Calculated properties

| Crystal | System | Method | Remark | Electron-impact total ionization cross section (TICS) at 70 eV [Å²] | Electron-impact total ionization cross section (TICS) at 100 eV [Å²] | Electron-impact total ionization cross section (TICS) at 200 eV [Å²] | Electron-impact total ionization cross section (TICS) at 500 eV [Å²] | Electron-impact total ionization cross section (TICS) at 1000 eV [Å²] |
|---|---|---|---|---|---|---|---|---|
| gaseous AlH2(iBu) | name: dihydrido(isobutyl)aluminium | binary-encounter-Bethe (BEB) theory on Hartree-Fock orbitals with an ωB97M-V threshold | not checked against measurements | 14.7 | 14.0 | 10.8 | 6.21 | 3.73 |
| gaseous Si(NH2)4 | name: tetraaminosilane | binary-encounter-Bethe (BEB) theory on Hartree-Fock orbitals with an ωB97M-V threshold | not checked against measurements | 13.3 | 13.1 | 10.5 | 6.20 | 3.77 |
| gaseous SnClBr2 | name: dibromochlorotin | binary-encounter-Bethe (BEB) theory on Hartree-Fock orbitals with an ωB97M-V threshold | not checked against measurements | 14.2 | 13.3 | 9.90 | 5.53 | 3.28 |
| gaseous ScO(OH) | name: hydroxooxoscandium | binary-encounter-Bethe (BEB) theory on Hartree-Fock orbitals with an ωB97M-V threshold | not checked against measurements; Hartree-Fock's electronic state may differ from DFT's | 7.68 | 7.69 | 6.43 | 3.95 | 2.44 |
| gaseous dmae | name: 2-dimethylaminoethoxyl radical | binary-encounter-Bethe (BEB) theory on Hartree-Fock orbitals with an ωB97M-V threshold | not checked against measurements | 13.5 | 13.4 | 11.0 | 6.57 | 4.01 |
| gaseous InCl3(PMe3) | name: trichloro(trimethylphosphine)indium | binary-encounter-Bethe (BEB) theory on Hartree-Fock orbitals with an ωB97M-V threshold | not checked against measurements | 24.0 | 23.2 | 18.4 | 10.8 | 6.57 |
| gaseous GaMe2(NH2) | name: amidodimethylgallium | binary-encounter-Bethe (BEB) theory on Hartree-Fock orbitals with an ωB97M-V threshold | not checked against measurements | 11.5 | 11.3 | 9.14 | 5.56 | 3.46 |
| gaseous SiF3(NMe2) | name: (dimethylamino)trifluorosilane | binary-encounter-Bethe (BEB) theory on Hartree-Fock orbitals with an ωB97M-V threshold | not checked against measurements | 11.4 | 11.8 | 10.2 | 6.38 | 3.98 |
| gaseous GeMe(vinyl) | name: methyl(vinyl)germanium | binary-encounter-Bethe (BEB) theory on Hartree-Fock orbitals with an ωB97M-V threshold | not checked against measurements | 11.8 | 11.2 | 8.49 | 4.82 | 2.88 |
| gaseous CF2Br | name: bromodifluoromethyl radical | binary-encounter-Bethe (BEB) theory on Hartree-Fock orbitals with an ωB97M-V threshold | not checked against measurements | 6.76 | 6.85 | 5.80 | 3.61 | 2.24 |
| gaseous SiHCl | name: chlorosilylene | binary-encounter-Bethe (BEB) theory on Hartree-Fock orbitals with an ωB97M-V threshold | not checked against measurements | 7.14 | 6.65 | 4.93 | 2.74 | 1.62 |
| gaseous Sc(SiMe3)Cl2 | name: dichloro(trimethylsilyl)scandium | binary-encounter-Bethe (BEB) theory on Hartree-Fock orbitals with an ωB97M-V threshold | not checked against measurements; Hartree-Fock's electronic state may differ from DFT's | 21.8 | 20.9 | 16.2 | 9.30 | 5.59 |